At the r²SCAN+rVV10 level, bis(cyclopentadienyl)dimethylhafnium adsorbed on SiOCH, modeled as methylated amorphous SiO2 with 2.8 Si-CH3 and 1.4 OH per nm² (1.45 nm² surface unit cell) (remark: one patch of a glass that a learned potential made; the slab may have a lower form) shows an interatomic distance of the closest molecule–surface hydrogen–hydrogen pair of 1.82 Å and an adsorbate net charge from Bader analysis of 0.02 e. According to rev-vdW-DF2, cyclo[C(C(CH2)2)CH(O)CHC(CH2)CHCH]_ad → cyclo[C(C(CH2)2)CH(O)CHC(CH)CHCH]_ad + H_ad on the (0001) surface of Ru (remark: this method missed its lab check) has a reaction barrier measured from the adsorbed reactant of 1.01 eV. According to r²SCAN + transition-state theory with a kT/h prefactor, a C dangling bond (backed by three C, a C on a Si site of the top layer) near the interface of SiO2 on the polar faces of 4H-SiC (model 4) (0.9 Å into the 4H-SiC from interface 1, the Si face, (0001), of 4H-SiC against SiO2, total charge 0, reaction: among the atoms of C• + NH3, a step that breaks Si-N and forms C-N) (remark: one path at one site in one model; a more direct path may be much lower; not checked against measurements) has a log10 of the forward rate per second (at 125 °C) of 4.6 and a log10 of the forward rate per second (at 400 °C) of 8.2. According to PBEsol, Y/F co-substituted polar orthorhombic Hf0.5Zr0.5O2, Y at 6.25% of the cation sublattice and F at 3.12% of the anion sublattice (stress-free, Hf15Zr15Y2O62F2 SQS supercell, one configuration) (remark: not checked against measurements) has a cell length a of 5.259 Å, a cell length b of 5.052 Å and a c-axis lattice constant of 5.082 Å. According to rev-vdW-DF2, AlI4(a) → AlI3(a) + I(a) on the Al-terminated (110) face of Al3Ta (remark: this method puts whole depositions too far uphill; a bond is so stretched that an adsorbate may be little more than its pieces) has a reaction energy relative to isolated adsorbed species, without coadsorbate interactions of -0.70 eV. At the PBEsol ΔSCF on r²SCAN geometries level, an O atom (bonded to 2 Hf at 2.01 to 2.10 Å and 1 Ta at 2.38 Å; 1.8 Å from the defect's centre; 2.2 Å into the amorphous HfO2 from the electrode's outer plane) at an O vacancy (3.8 Å into the amorphous HfO2 from the electrode's outer plane) in a stack of TaN(001)/a-HfO2/TaN(001) stack with 4.8 extra O atoms per nm² (remark: atoms' shifts narrowly missed their lab check; one small model of the interface; the stack has a lower, rebuilt form; the shift's zero is unsure by a few tenths of an eV) shows an O 1s binding energy minus its average over sites 3 to 5.5 Å from the metal in amorphous HfO2 without the defect of -0.05 eV, a frozen-orbital (initial-state) contribution to the O 1s BE shift relative to the mean line of defect-free amorphous HfO2 at 3–5.5 Å from the metal of 0.30 eV and a final-state binding-energy shift ΔE_final of O 1s w.r.t. the site average in pristine a-HfO2 at a distance of 3 to 5.5 Å from the metal of -0.35 eV. According to PBE0-D3(BJ)/SMD//B3LYP-D4, the breaking of the Al-O bond by aqueous F⁻ in aluminum silicate modeled as the cluster Al(OH)2(H2O)-OSi(OH)3 (3 additional explicit waters, etchant concentration 1 mol/L, via initial coordination of the entering group to the metal) (remark: this method missed its lab check; in ωB97M-V/SMD it lies below a neighboring minimum, so is no barrier from that side; includes the metal's uptake of water; the metal may hold too few waters; forms with a further bridge, which can be much lower, were left out) has a free energy at 25 °C of the third activated complex (cleavage of the Al-O bond) with the separated reactants taken as zero of -13.4 kJ/mol. At the r²SCAN+rVV10 level, an m-HfO2 (010) slab in vacuum (P21/c, 6 cation layers) (surface peroxide formed by adding 2 O to each face of the 26 Å² cell) (remark: not checked against measurements) shows a surface energy γ (mean of both faces, relative to the crystal and free O2 at 0 K) of 1.73 J/m2, an excess energy over the bulk monoclinic (P21/c) polymorph and free O2 molecules at 0 K of 473.6 meV per cation, an E_ads per O bound as peroxide (vs. bare film + O2, negative if favorable) of -0.056 eV, a magnitude of the vacuum-level step across the film of 0.01 eV and an ionization potential change ΔI compared with the bare slab (bulk valence band top to vacuum level, both faces averaged) of -0.11 eV. At the RPBE + dilute-defect thermodynamics level, Ni vacancy in Ni2Si (Pnma) (the 4c Ni site whose nearest neighbor is Si at 2.32 Å) (remark: not checked against measurements) shows an effective defect formation energy in the stoichiometric compound at low temperature of 0.84 eV. According to ωB97M-V/C-PCM//B3LYP-D4 with no outer waters and a literature proton hydration energy, the aqueous half-reaction [RuF(H2O)5]²⁺ + e⁻ ⇌ [RuF(H2O)5]⁺ (remark: the same calculation in ωB97M-V/SMD missed its lab check) has an E° vs SHE of 0.96 V. At the ωB97X-D3(BJ) level, gaseous Mo(CO)4(NH3) (name: amminetetracarbonylmolybdenum) shows a length of the shortest bond between central Mo and ligand C of 1.920 Å, a maximum centre-to-ligand Mo–C distance of 2.043 Å, a r(Mo-N) of 2.333 Å, a smallest C–Mo–C valence angle of 87 deg, a maximum bond angle θ(C-Mo-C) of 172 deg and a C-Mo-N bond angle (min.) of 93 deg. According to r²SCAN-D4//ωB97X-D3(BJ), the gas-phase dissociative electron attachment e⁻ + GaH3(NHMe2) → GaH3⁻ + HNMe2 (remark: not checked against measurements) has a thermochemical onset at 0 K of 0.65 eV. According to transition-state theory on rev-vdW-DF2//r²SCAN+rVV10, the reaction Hf(OiPr)4 → C12H27HfO4* + H* (by C-H scission; Hf(OiPr)4 = tetraisopropoxohafnium) at a full inhibitor layer of acetic acid (bound by AcOH → C2H3O2* + ½ H2; 7.4 per nm²) on clean W(110) surface (1.48 nm² supercell, gas pressure 10 Pa) (remark: not checked against measurements; from a constrained structure, not a true saddle; the inhibitors move aside, over an unknown barrier; with estimated vibrations) has an Arrhenius activation energy for reaction from the adsorbed state (250 °C) of 4.28 eV, a log10 of the forward rate constant from the adsorbed state (s⁻¹) at 250 °C of -31.6 and a log10 of the probability of reaction per gas-surface collision at 250 °C of -45.3. According to r²SCAN, hydrogen interstitial in a-In2O3 (structure 2, 180 atoms per cell) (remark: a learned potential made the glass; not checked against measurements; the RPA puts such levels lower in energy; the trap may ionise in a larger cell) has an E_c − E(+1/-1), lowest-energy site for each charge state of -1.28 eV. At the one-shot HSE06 on r²SCAN+rVV10 orbitals and geometries level, a freestanding Hf0.5Zr0.5O2 membrane with (100) faces and 6 cation layers, derived from the polar oIII polymorph (Pca2_1) (spontaneous polarization along c, Hf and Zr on alternating atomic planes, substitutional NH on O sites at 1 per 26 Å² of each surface) (remark: not checked against measurements; sensitive to the arrangement of H; the k-mesh can miss a band edge) shows an E_vac − E_CBM(bulk) at the positive polar face of 1.77 eV and a bulk-based EA of the negatively polarized surface of 1.98 eV. At the rev-vdW-DF2//r²SCAN+rVV10 level, Mo(CO)6 adsorbed on a full inhibitor layer of isopropanol (bound by iPrOH + OH* → C3H7O* + H2O; 3.6 per nm²) on amorphous Al2O3 with 7.2×10¹⁴ OH/cm² (1.11 nm² surface unit cell) (remark: not checked against measurements; one patch of a glass that a learned potential made; the slab has a lower form) shows an E_ads of the molecule (negative = bound) of -0.33 eV. At the r²SCAN on r²SCAN+rVV10 geometries level, a freestanding ZrO2 membrane with (101) faces and 8 cation layers, derived from the polar oIII polymorph (Pca2_1) (polar c axis, 1×2 supercell, 1 OH⁻ adsorbed on the positive surface and as many H⁺ on the negative surface per 74 Å² cell) (remark: not checked against measurements; sensitive to the arrangement of H) shows a vacuum level on the side the polarization points toward minus that on the opposite side of -0.84 eV. According to rev-vdW-DF2//r²SCAN+rVV10, the reaction O-H* + SiMe3(NMe2) → O-SiMe3* + HNMe2 (SiMe3(NMe2) = (dimethylamino)trimethylsilane) on GaN(0001) with 3/4 ML OH and 1/4 ML H2O on the top-layer Ga atoms (1.05 nm² surface unit cell) (remark: r2SCAN+rVV10 missed its lab check on barriers; the polar slab has an unscreened field; the saddle may be that of another motion; the slab has a lower form) has an energy barrier with respect to the adsorbed state of 1.36 eV and a ΔE_TS (vs. separated reactants) of 0.78 eV. At the HSE06 + Boltzmann transport with a constant mean free path level, tetragonal Y2MgGe2 (P4/mbm) (r2SCAN-relaxed structure) (remark: not checked against measurements) shows a Δρ_⊥/ρ_0 (orbital, averaged over three axes, Bλ = 100 T·nm) of 2.3 %, a Δρ_⊥/ρ_0 (orbital, averaged over three axes, Bλ = 1000 T·nm) of 64 %, a longitudinal Lorentz-force magnetoresistance Δρ/ρ_0 (three-axis mean, B × mean free path = 100 T nm) of 1.0 % and a longitudinal Lorentz-force magnetoresistance Δρ/ρ_0 (three-axis mean, B × mean free path = 1000 T nm) of 18 %. At the transition-state theory on rev-vdW-DF2//r²SCAN+rVV10 level, NH3 adsorbed on a full inhibitor layer of acetylacetone (enol) (bound by Hacac → C5H7O2* + ½ H2; 2.7 per nm²) on clean Cu(111) surface (1.48 nm² surface unit cell) (remark: r2SCAN+rVV10 missed its lab check on layers' densities and losses; includes a rearrangement of the surface) shows an Arrhenius activation energy E_a,des for desorption of the intact molecule, T = 250 °C of 0.41 eV, a lg(k_des/s⁻¹), molecular desorption, T = 150 °C of 11.7 and a lg(k_des/s⁻¹), molecular desorption, T = 250 °C of 12.7. At the optB88-vdW//rev-vdW-DF2 level, the reaction Ti(N(CH3)2)2Cl* → Ti(N(CH3)2)2* + Cl* on Si-terminated C54-TiSi2(111) (remark: this method puts whole depositions too far uphill) shows a reaction energy relative to isolated adsorbed species, without coadsorbate interactions of 0.53 eV. At the r²SCAN level, interstitial nitrogen diffusion in orthorhombic IrSi (iridium monosilicide) (Pnma) (highest-lying saddle-point configuration for nitrogen migration in the [010] direction, 2-fold coordinated by silicon) (remark: rough, from a coarse k-mesh) shows a V_rel of 8.1 Å³. At the HSE06-D3(BJ)//r²SCAN+rVV10 level, the reaction Al* + F* + HBr(g) → AlBr* + HF(g) at a top Al atom (originally bonded to 5 F) on amorphous-phase AlF3 (surface unit cell of 1.39 nm²) (remark: not checked against measurements; one site of one small amorphous model) shows a ligand uptake energy (negative = exothermic) of 0.24 eV. At the ωB97X-D3(BJ) level, gaseous OiPr⁻ (singlet, anion of: isopropoxyl radical) shows a zero-point energy of 2.538 eV. At the ωB97X-D3(BJ) level, gaseous (SiCl3)2O⁺ (doublet, cation of: hexachlorodisiloxane) shows a shortest distance between bonded silicon and chlorine atoms of 1.979 Å, a maximum Si–Cl bond length of 2.150 Å and an internuclear distance of the Si–O bond of 1.615 Å. At the HSE06 ΔSCF on HSE06+D3(BJ) geometries level, a Hf atom (bonded to 6 O at 1.98 to 2.28 Å; 2.7 Å from the defect's centre; 2.3 Å into the amorphous HfO2 from the interface) at interstitial H (charge +1; 0.2 Å into the amorphous HfO2 from the interface) in a stack of amorphous HfO2 on monolayer MoS2 (remark: atoms' shifts narrowly missed their lab check; one small model of the interface; the frozen core made Hf's shifts 21% too large in test molecules) shows a Hf 4f core-level shift (CLS) referenced to the same atom in the defect-free cell of 0.64 eV. According to optB88-vdW on rev-vdW-DF2 geometries, an ordered monolayer of the thiol C8H18S (R-SH → RS* + ½ H2, R = octyl) on bare Pt(111) surface (surface density 4.28 molecules per nm², 2 in each cell) (remark: not checked against measurements) has a reaction energy per molecule relative to the uncoated surface and gas-phase molecules (negative = favorable) of -2.30 eV. At the r²SCAN+rVV10 level, initially bare Rh(100), after adsorbing 0.9 O per nm² (1.15 nm² cell) (remark: from a provisional projection; its electronic state is in doubt) shows a baseline mean ICOHP per surviving Rh–Rh back bond, prior to modification, surface Rh that goes on to bond 1 added O of -1.33 eV and a final-state average ICOHP of the unbroken back bonds to Rh of surface Rh atoms having 1 added O neighbours of -1.19 eV. At the LDA level, Zn/Nb co-doped zinc-blende GaN (4.17% Zn and 2.08% Nb, as fractions of cation sites) (stress-free, Ga45Zn2NbN48 SQS supercell, one configuration) (remark: the same calculation in HSE06 missed its lab check) shows a calculated band gap (counting any defect levels) of 1.31 eV. At the rev-vdW-DF2 level, SiH3N(CH3)2(a) → SiH2N(CH3)2(a) + H(a) on the Si-terminated (111) face of NiSi2 (remark: not checked against measurements) shows a reaction energy relative to isolated adsorbed species, without coadsorbate interactions of -0.44 eV. According to ωB97X-D3(BJ), a reaction intermediate of Ru(CH2CHCH2)2 + H2 → RuH2(CH2CHCH2)2 (oxidative addition, gas phase) (total spin 0, having both the existing and the new bonds) has a bond length d_H–H of the cleaving bond of 0.88 Å, a H–H Mayer bond order (breaking bond) of 0.60, a Ru-H distance, shorter of the reaction's new bonds of 1.71 Å, a Mayer bond order (MBO) of the shorter Ru–H bond made in the reaction of 0.34, a Ru–H bond length (longer bond formed by the reaction) of 1.74 Å and a Mayer BO of the longer Ru-H bond created by the reaction of 0.35. According to r²SCAN+rVV10//rev-vdW-DF2, ZnF2 adsorbed on Ir(111) (remark: the same calculation in rev-vdW-DF2 missed its lab check) has an adsorption energy ΔE_ads (exothermic negative) of -1.75 eV and a ΔE_f (vs. Zn(s), HF(g), H2(g)) of -1.17 eV.